Computed values

compound, space group, method, remark, result
LaTiN2, "Pmmn, #59", DFT-r2SCAN, -, enthalpy of formation -1.72 eV per atom
Zr4Pt2N, "Fd-3m, #227", DFT-r2SCAN, -, Zr 4d contribution to N(EF) in states per eV per Zr atom 0.25; Pt 5d contribution to N(EF) in states per eV per Pt atom 0.082; N 2p contribution to N(EF) in states per eV per N atom 0.011
Cs2USe2Br2, "I4/mmm, #139", DFT-HSE06, -, calculated energy gap 1.98 eV
Y2TiPt3Si4, "P-4m2, #115", DFT-r2SCAN, "metallic, and in good metals electrons carry most of the heat", B/G 2.67; longitudinal wave velocity 5.12 km/s; shear wave velocity 2.56 km/s; average sound velocity 2.87 km/s; Debye temperature 330 K; minimum lattice contribution to the thermal conductivity 0.85 W m-1 K-1